DFT results

At the hybrid DFT (HSE06) level, La3MgGaSe7 (space group P63, hexagonal) shows a calculated least direct gap of 3.06 eV, a calculated band gap with spin-orbit coupling of 2.66 eV and a calculated least direct gap with spin-orbit coupling of 2.96 eV.
According to hybrid DFT (HSE06), C12H12B2F4N4O (space group P21) has a calculated least direct gap of 3.07 eV and a calculated band gap with spin-orbit coupling of 2.87 eV.
At the hybrid DFT (HSE06) level, GeP7 (space group P21/c, monoclinic) shows a calculated least direct gap of 1.47 eV and a calculated band gap with spin-orbit coupling of 1.12 eV.
According to hybrid DFT (HSE06), CeMg4N4 (space group C2/m, monoclinic) has a calculated least direct gap of 2.60 eV and a calculated band gap with spin-orbit coupling of 2.23 eV.
According to hybrid DFT (HSE06), BaRhPuO6 (space group P-31c, trigonal) has a calculated least direct gap of 1.86 eV.
According to GW (G0W0@r2SCAN), GeSb4S7 (space group P-3m1, trigonal) has a calculated least direct gap of 0.84 eV, a quasiparticle weight at valence top of 0.75, a quasiparticle weight at conduction bottom of 0.77, a calculated band gap with spin-orbit coupling of 0.76 eV and a calculated least direct gap with spin-orbit coupling of 0.76 eV.
According to GW (G0W0@r2SCAN), α-quartz GeO2 (space group P3121) has a calculated least direct gap of 6.78 eV, a quasiparticle weight at valence top of 0.79, a quasiparticle weight at conduction bottom of 0.85, a calculated band gap with spin-orbit coupling of 6.70 eV and a calculated least direct gap with spin-orbit coupling of 6.78 eV. In the lab, it shows a band gap of 6.6 eV (hexagonal, quartz type).
At the hybrid DFT (HSE06) level, BiCl3 (bismuth chloride) (space group P-31m, trigonal) shows a calculated least direct gap of 3.93 eV, a calculated band gap with spin-orbit coupling of 3.00 eV and a calculated least direct gap with spin-orbit coupling of 3.00 eV.